Calculations on an ordered monolayer of the sulfonic acid C4H10O3S (R-SO3H → RSO3* + H*, R = butyl, H* on a surface anion) on bare rutile TiO2(110) (3.49 molecules per nm², 2 per cell) with optB88-vdW on rev-vdW-DF2 geometries (remark: not checked against measurements; sensitive to the slab's thickness) yield a monolayer formation energy per molecule from the uncoated substrate and the vapor (negative values favorable) of -2.42 eV.

With r2SCAN+rVV10, we obtain for bromine-modified Y₂O₃(111) (bixbyite, bare starting surface, 0.5 substitutions/nm², each replacing one O with 2 Br) (1.94 nm^2 surface supercell) a vacuum level shift relative to the unmodified surface, referenced to the electrostatic potential deep in the slab of 0.39 eV.

Calculations on an added oxygen atom in amorphous Ti₃₈B₂₅N₃₇ (single-cell value without ZPE, topmost saddle of the optimal percolation path, neighbors Ti (1.82 Å), Ti (1.85 Å), Ti (1.91 Å)) with RPBE on rescaled r2SCAN geometries (remark: not checked against measurements; a most stable site has a host atom moved to another place, and a lower one may have been missed; for H in metallic glasses such barriers are mostly above the measured ones; a learned potential made the glass) yield a diffusion barrier of 3.59 eV.

Calculations on a Zn atom (bonded to 4 O; 3.20 Å from the defect) at an O vacancy holding two H (charge 0; as two H on metals; the missing O was bonded to 3 Ga; nearest metals Ga at 2.1 Å, Ga at 2.3 Å, Ga at 2.9 Å, Zn at 3.0 Å and Ga at 3.2 Å) in amorphous In-Ga-Zn-O (In:Ga:Zn = 1:4:1) with DFT-r2SCAN (remark: such values missed their lab check; a learned potential made the glass; includes a lasting rearrangement of the glass) yield an electric quadrupole interaction constant C_Q(⁶⁷Zn) of -19.2 MHz and an electric field gradient asymmetry parameter of 0.22.

Calculations on the gas-phase dissociative electron attachment e⁻ + HfCl2(OiPr) → HfCl(OiPr)⁻ + Cl with CCSD(T)//ωB97X-D3(BJ) (remark: not checked against measurements) yield a 0 K thermochemical limit for the reaction of 4.30 eV.

With transition-state theory on HSE06-D3(BJ)//r2SCAN+rVV10, we obtain for the reaction ZrCl4 → ZrCl3* + Cl* (dissociative adsorption) on bare β-Si3N4(0001) (slab area 1.50 nm² per cell) (remark: r2SCAN+rVV10 missed its lab check on barriers; a higher saddle may lie on the way; other bonds change too) a base-10 log of the elementary-step rate constant, in s⁻¹, from the adsorbed initial state at 100 °C of -18.3, a base-10 log of the elementary-step rate constant, in s⁻¹, from the adsorbed initial state at 200 °C of -11.6, a base-10 log of the elementary-step rate constant, in s⁻¹, from the adsorbed initial state at 300 °C of -7.2 and a base-10 log of the elementary-step rate constant, in s⁻¹, from the adsorbed initial state at 400 °C of -4.1.

Calculations on Mo((CH₃)₃CN)2(N(CH₃)₂)2* → Mo((CH₃)₃CN)2(N(CH₃)₂)* + N(CH₃)₂* on Mo(321) at an Si precoverage of 5.4 nm⁻² (cell cross-section 1.67 nm^2) with rev-vdW-DF2 yield a TS Mo···N distance (bond cleavage) of 2.96 Å, an imaginary frequency of the transition state (magnitude, rigid slab) of 63 1/cm, a transition-state net Bader charge of the adsorbate of -1.93 e and a ZPE correction to the forward barrier of -0.04 eV.

With optB88-vdW on rev-vdW-DF2 geometries, we obtain for an ordered monolayer of the amine C10H6F17N (R-NH2 → RNH2*, R = 1H,1H,2H,2H-perfluorodecyl) on clean TiN(100) (3.74 × 10¹⁴ molecules/cm², 2 per cell) (remark: not checked against measurements; noisy by about 0.05 eV) a φ (uncoated substrate) of 3.19 eV.

Calculations on an N atom (bonded to 2 C and Hf, and to Ir of the surface; one of 2 alike) of intact adsorbed HfCp(NMe2)3 on bare Ir(111) (coverage 0.98 per nm²) with r2SCAN ΔSCF on r2SCAN+rVV10 geometries (remark: not checked against measurements; partly dissociated, with a bond stretched by over 18%) yield a core-level N 1s binding-energy shift (relative to N bonded to 2 C and Hf in gaseous HfCp(NMe2)3, a mean over 3 such atoms, after adding the adsorbate-free surface's work function) of 0.88 eV, an initial-state part of the N 1s shift (relative to N bonded to 2 C and Hf in gaseous HfCp(NMe2)3, a mean over 3 such atoms, after adding the adsorbate-free surface's work function) of 3.21 eV and a final-state (screening) part of the N 1s shift (relative to N bonded to 2 C and Hf in gaseous HfCp(NMe2)3, a mean over 3 such atoms, after adding the adsorbate-free surface's work function) of -2.33 eV.

Calculations on a Nbᵢ center in nickel monosilicide (Pnma) with PBEsol on r2SCAN geometries (remark: not checked against measurements; it pushes an atom of Ni off its site) yield a solution energy of Nb relative to bulk Nb of 2.55 eV.

With HSE06 on r2SCAN geometries, we obtain for a Ga atom (bonded to 5 O; 3.68 Å from the defect) at an O vacancy (charge +2; the missing O was bonded to 3 Ga; nearest metals Ga at 2.4 Å, Ga at 2.5 Å, Ga at 2.7 Å, Ga at 3.1 Å and Ga at 3.7 Å) in Ga₂O₃ in the amorphous phase (remark: such values missed their lab check; a learned potential made the glass; includes a lasting rearrangement of the glass) a ⁷¹Ga quadrupolar coupling constant C_Q of 7.6 MHz.

With rev-vdW-DF2 on r2SCAN+rVV10 geometries, we obtain for one S atom on free-standing monolayer 1H-WSe2 with two Se vacancies, one in each face and as close as they can be (remark: barely checked against measurements) an energy released on binding the free atom at its most stable site of 5.97 eV and an energy relative to an adatom on the pristine sheet, at its deepest site of -4.18 eV.